{"compound": "RaTeI", "space_group": "P4bm", "system": "gap: HSE06, wavelength: 589, thickness: 500", "method": "an independent-particle absorption spectrum with spin-orbit coupling (r2SCAN, with HSE06's shift)", "calculated height of the onset of absorption above the band gap with spin-orbit coupling [eV]": 0.06, "refractive index at 589 nm with spin-orbit coupling": 2.44, "birefringence at 589 nm with spin-orbit coupling": 0.314}
{"compound": "In2HgSe2", "space_group": "P-6m2", "system": "gap: HSE06, wavelength: 589, thickness: 500", "method": "an independent-particle absorption spectrum with spin-orbit coupling (r2SCAN, with HSE06's shift)", "calculated height of the onset of absorption above the band gap with spin-orbit coupling [eV]": 0.13, "refractive index at 589 nm with spin-orbit coupling": 3.12, "birefringence at 589 nm with spin-orbit coupling": 0.306}